Simulation summary

Compound, Symmetry, Functional, Formation energy from the elements [eV per atom]
tetragonal HfCuSi2, "P4/nmm, No. 129", r2SCAN meta-GGA, -0.5